formula & system & theory & remark & result \\
\hline
SiH$_{3}$SiH$_{2}$(ads) on CoSi$_{2}$(111) (Si-term., 1.8 PF$_{3}$/nm² preadsorbed) & lateral cell area: 1.12 nm² & rev-vdW-DF2 & an adsorbed state may be short-lived & shortest bond from adsorbate Si to surface Co 2.27 Å; shortest bond from adsorbate Si to surface Si 2.50 Å; shortest bond from adsorbate H to surface Si 1.75 Å; longest Si-H bond length within the adsorbate 1.66 Å; Si-Si bond length within the adsorbate 2.36 Å \\
Co/Si-terminated CoSi(100) precovered with 1.9 (EtCp) per nm², with SiH$_{2}$I adsorbed & lateral cell area: 1.56 nm² & rev-vdW-DF2 & - & shortest bond from adsorbate Si to surface Co 2.21 Å; shortest bond from adsorbate Si to surface Si 2.66 Å; shortest bond from adsorbate H to surface Co 1.57 Å; shortest bond from adsorbate I to surface Co 2.64 Å; longest Si-H bond length within the adsorbate 1.75 Å; Si-I bond length within the adsorbate 2.81 Å \\